Simulation summary

* ordered PtAl$_{0.75}$Ga$_{0.25}$ (space group Im$\bar{3}$m): PET-OMat-S (machine-learned potential) (remark: doubtful: the cell and its end members may not have kept one structure) energy of mixing ΔE$_{mix}$ (reference states: PtAl and PtGa, both in space group Pm$\bar{3}$m) 8.248 meV atom⁻¹
* ordered PtAl$_{0.5}$Ga$_{0.5}$ (space group P4/mmm): DFT-r2SCAN (remark: doubtful: the cell and its end members may not have kept one structure) energy of mixing ΔE$_{mix}$ (reference states: PtAl and PtGa, both in space group Pm$\bar{3}$m) 10.55 meV atom⁻¹
* ordered PtAl$_{0.25}$Ga$_{0.75}$ (space group Im$\bar{3}$m): DFT-r2SCAN (remark: doubtful: the cell and its end members may not have kept one structure) energy of mixing ΔE$_{mix}$ (reference states: PtAl and PtGa, both in space group Pm$\bar{3}$m) 11.27 meV atom⁻¹